* orthorhombic SrPdIn in Pnma: r2SCAN+SOC density of states N(E) averaged over approximately E$_F$ ± 0.4 eV 0.504 states/eV per atom
* tetragonal La$_2$MnZnN in P4/mmm: LDA density of states N(E) averaged over approximately E$_F$ ± 0.4 eV 0.707 states/eV per atom, largest on-site spin moment 3.235 Bohr magnetons
* orthorhombic Sr$_5$Si$_2$As in Fmmm, Ge dopant on an As site, 1 of 4 replaced: HISS density of states N(E) averaged over approximately E$_F$ ± 0.4 eV 0.238 states/eV per atom
* rhombohedral Pt$_2$Te$_3$ in R$\bar{3}$m, Pd dopant on a Pt site (next to 6 Te), 1 of 16 replaced: N12 density of states N(E) averaged over approximately E$_F$ ± 0.4 eV 0.388 states/eV per atom
* rhombohedral Yb$_3$Pt$_4$ in R$\bar{3}$: AM05 density of states N(E) averaged over approximately E$_F$ ± 0.4 eV 0.465 states/eV per atom
* orthorhombic La$_4$Cu$_3$S$_4$O$_4$ in Fmm2, neutral La interstitial, periodic cell with 30 atoms: vdW-DF-cx+U density of states N(E) averaged over approximately E$_F$ ± 0.4 eV 0.142 states/eV per atom
* triclinic Y$_2$Nb$_2$C$_3$ in P$\bar{1}$, neutral C-site vacancy (next to 3 Nb and 3 Y), periodic cell with 35 atoms: HSE06 density of states N(E) averaged over approximately E$_F$ ± 0.4 eV 0.362 states/eV per atom
* orthorhombic Ba$_2$Cu$_3$O$_5$ in Cmmm, neutral O-site vacancy (site 3 of 3), periodic cell with 50 atoms: HSE06 density of states N(E) averaged over approximately E$_F$ ± 0.4 eV 0.187 states/eV per atom
* monoclinic Au$_5$Ag$_5$Sn$_2$ in C2/m, In dopant on a Sn site, 1 of 6 replaced: AM05 density of states N(E) averaged over approximately E$_F$ ± 0.4 eV 0.288 states/eV per atom
* orthorhombic Sc$_3$NiCu$_2$ in Cmmm, neutral Sc on the Cu site, periodic cell with 24 atoms: r2SCAN+rVV10 density of states N(E) averaged over approximately E$_F$ ± 0.4 eV 0.733 states/eV per atom
* monoclinic Ta$_2$Mo$_2$Se$_7$Te in Pm, neutral Mo on the Ta site (next to 4 Se and 2 Te), periodic cell with 24 atoms: SG4 density of states N(E) averaged over approximately E$_F$ ± 0.4 eV 0.520 states/eV per atom
* monoclinic Ni$_6$Ag$_2$SnPb$_{11}$ in Pm: r2SCAN density of states N(E) averaged over approximately E$_F$ ± 0.4 eV 0.480 states/eV per atom
* hcp Al, substitutional Cu impurity, 1 of 36 replaced: PBEsol (remark: doubtful) density of states N(E) averaged over approximately E$_F$ ± 0.4 eV 0.379 states/eV per atom
* monoclinic Pt$_3$NiAl$_2$ in C2/m: r2SCAN density of states N(E) averaged over approximately E$_F$ ± 0.4 eV 0.387 states/eV per atom
* trigonal TaW$_3$Se$_5$Te$_3$ in P3m1, Cl dopant on a Se site (site 1 of 5), 1 of 15 replaced: rVV10 density of states N(E) averaged over approximately E$_F$ ± 0.4 eV 0.373 states/eV per atom
* tetragonal HfRuGa$_5$ in P4/mmm, Ti dopant on a Hf site, 1 of 4 replaced: r2SCAN+SOC density of states N(E) averaged over approximately E$_F$ ± 0.4 eV 0.355 states/eV per atom